1. CdAs2 (I4122), Cr substituting for Cd, 1 in 16: r2SCAN total spin moment ms of the cell 4 Bohr magnetons, highest spin magnetic moment among all atomic sites 3.768 Bohr magnetons